Calculated properties

formula; space group; functional; result; measured
SbInO3; #62; sX-LDA; "theoretical minimum direct band gap 2.816 eV; median ħω of optical transitions 7.170 eV"; -
MgAuSb; P63/mmc; PET-OMat-S (machine-learned potential); frequency of the lowest Γ-point optical mode (negative values denote imaginary frequencies) -83.99 cm⁻¹; -
niobium digermanide; #139; HSE; theoretical E_gap 0.00 eV; NbGe2 (phase not stated): band gap 0 eV (metallic, no gap)
CmO2; #225; PBEsol+U; magnetization M 2.00 μB per atom; -